DFT results

r2SCAN+rVV10 gives YOCl (R-3m) a centroid of the Y-projected phonon DOS of 193 cm-1, a centroid of the O-projected phonon DOS of 424 cm-1 and a centroid of the Cl-projected phonon DOS of 185 cm-1.
r²SCAN predicts that PdSnF$_6$ (R-3, #148) has an rms vibrational amplitude of palladium along a single axis at T = 298 K of 0.093 angstrom, an rms vibrational amplitude of tin along a single axis at T = 298 K of 0.089 angstrom and an rms vibrational amplitude of fluorine along a single axis at T = 298 K of 0.127 angstrom.
r2SCAN+rVV10 and r2SCAN predicts that NbOI$_2$ (C2, #5) (remark: signs depend on the cell's orientation) has a piezoelectric strain tensor component d$_{34}$ of 4.2 pC/N and a piezoelectric strain tensor component d$_{36}$ of -1.2 pC/N.
r²SCAN predicts that Cr3Si-type Nb$_3$Si (at 300 K) has a median free path ℓ of the phonons that carry heat of 71 nm, a median speed of heat-carrying phonons of 3.1 km s⁻¹ and a thermal-conductivity-weighted median phonon lifetime of 21 ps.
r²SCAN predicts that LaPtAgAl$_2$ (P4/nmm, #129) has a superconducting energy gap of 0.21 meV, a relative spread of the superconducting gap of 31 %, a London penetration length of 55 nm, a SC coherence length (ξ) of 330 nm, an electronic specific heat coefficient γ including electron-phonon enhancement of 11 mJ/(K² mol of formula units) and a total DOS at the Fermi level (both spins) of 0.58 per eV per atom.
r2SCAN+U+rVV10 gives Tl2MoCl6 (I4/mmm) a d$_{NN}$(Mo–Cl) of 2.37 angstrom and a d$_{NN}$(Tl–Cl) of 3.40 angstrom.
r²SCAN predicts that LiSr4Si4N8F (P4nc) has a theoretical E$_g$ of the non-polar reference phase of 2.79 eV.
r2SCAN + SOC gives BaAg2SnTeS3 (P1) (remark: The undoped crystal's own electrons and holes change the coefficient by 10 μV/K or more up to 10¹⁸ per cm³ at 900 K, and the second set's often at heavier doping and lower temperature too. Those values hang on the gap, and on giving electrons and holes the same relaxation time. r2SCAN usually makes a gap too narrow. HSE06 gives these bands a gap of 1.31 eV) an undoped electrical conductivity over relaxation time at 600 K of 0.0010 ×10¹⁸ per Ω m s and an undoped electrical conductivity over relaxation time at 900 K of 0.029 ×10¹⁸ per Ω m s.